DFT results

- Cu1 Ni1 S4 [C2/c]: rVV10 E_f -0.25 eV atom⁻¹